According to r2SCAN, Ti4Ni2P3 in Amm2, orthorhombic has a plasma frequency of 2.08 eV, a Fermi velocity vF (rms) of 1.97 ×10⁵ m/s, a ρλ of 23.6 ×10⁻¹⁶ Ω m², a minimum plasma frequency of 1.62 eV, an ωp,max of 2.45 eV and a ρλ product along the best axis of 18.9 ×10⁻¹⁶ Ω m².
According to r²SCAN+U, KCrF6 in R-3 has a magnetic moment per atom of 0.1 μB per atom.
According to r²SCAN+U, CuNiPuO6 in P42nm, tetragonal has a magnetic moment at the Cu site of -0.93 μB, a magnetic moment at the Ni site of 1.50 μB and a magnetic moment at the Pu site of 1.34 μB.
At the r²SCAN+U level, CsTi3F9 in C2/m, monoclinic shows a magnetization of 0.23 T and a spin polarisation at the Fermi level of 100 %.
At the r²SCAN+rVV10 level, KNdSiS4 in P21, monoclinic shows a K/μ of 1.69, a longitudinal sound velocity of 3.91 km/s, a shear-wave speed cs of 2.25 km/s, an average sound speed v_avg of 2.49 km/s, a Debye characteristic temperature of 254 K and a lower limit of lattice thermal conductivity of 0.55 W/(m K).
At the r2SCAN level, Zn2Ga3Al7 in P2/m shows a 3d-projected local density of states at the Fermi level per eV per zinc atom of 0.012, a 4s-projected local density of states at the Fermi level per eV per gallium atom of 0.11, a 4p-projected local density of states at the Fermi level per eV per gallium atom of 0.26 and a 3p-projected local density of states at the Fermi level per eV per aluminum atom of 0.23.
According to r²SCAN+rVV10, K2Pu2ZrSe6 in C2/m, monoclinic has a hull distance of 16 meV per atom, a cohesive energy per atom of 4.61 eV/atom, a density ρ of 5.55 g/cm3 and a spin-orbit-corrected formation energy per atom of -1.734 eV/atom.
At the r²SCAN+rVV10 level, Tl6TeI2Cl2 in C2/m, monoclinic shows an enthalpy of formation of -0.7 eV/atom.
At the r2SCAN level, Na2AmO3 in C2/c shows a size of the spin moment per americium atom with spin-orbit interaction included of 4.45 μB and a total spin moment M_spin with spin–orbit coupling (SOC) of 4.84 μB per formula unit.
At the r²SCAN+rVV10 level, Rb2Cl13 in P-1, triclinic shows a magnetic moment per atom of 0.0 μB per atom.
According to r2SCAN, the 99Ru Mössbauer spectrum of Sr3SnRuO7 in I4mm has an isomer shift (IS) at the Ru site relative to Ru metal of -0.33 mm/s, a signed quadrupole coupling constant (QCC) of Ru of -0.36 mm/s, a main component Vzz of the EFG tensor at Ru of -4.67 ×10²¹ V/m² and a ruthenium electric field gradient (EFG) asymmetry parameter of 0.00.
According to r2SCAN, Li8PdO6 in R-3, rhombohedral has an enthalpy of formation of -1.8 eV/atom.